Computed values

Formula & Case & Theory & Nearest-neighbour Cl_ads–Ni_surf distance [Å] & max. Cl-Si bond length (adsorbate) [Å] \\
\hline
SiCl4 adsorbed on Ni-terminated δ-Ni2Si(100) (axes b < a < c) precovered with 5.7 Cl per nm² & 1.05 nm² cell & rev-vdW-DF2 & 2.31 & 2.10 \\